non-crystalline In–Ga–Zn oxide with [In]:[Ga]:[Zn] = 1:1:4, Zn atom (bonded to 4 O; 3.28 Å from the defect) at an O vacancy holding one H (charge +1; as H on metal; the missing O was bonded to 1 Ga and 2 Zn; nearest metals Ga at 1.8 Å, Zn at 2.1 Å, Zn at 2.8 Å, Zn at 3.2 Å and Zn at 3.3 Å); DFT (r2SCAN) (remark: such values missed their lab check; a learned potential made the glass); C_Q (e²qQ/h) of ⁶⁷Zn -16.1 MHz; EFG asymmetry parameter η 0.81